Calculated properties

With r2SCAN molecular dynamics, we obtain for the recoil ejection of SiF from the surface of Si0.5Ge0.5(100)-(2×1) with one H per dimer atom and 0.8 F per nm² substituted for H (kick along the outward normal to the group SiF as a whole, which has 2 Si-Si and 1 Si-Ge bonds to the surface and whose Si lies 1.57 Å below the highest atom, 1.22 nm² cell at 0 K, one trajectory after a recoil of 8.598 eV) a maximum attractive force on the departing SiF of 4.52 eV/Å, a vertical displacement of SiF at maximum force of 0.98 Å, an ejection angle from the surface normal as the SiF clears the surface of 29 degrees, a lateral KE of the ejected SiF as it comes clear of 0.28 eV, a rotational and vibrational kinetic energy of SiF on leaving the surface of 0.11 eV and a slab kinetic energy at the moment of SiF escape of 0.59 eV.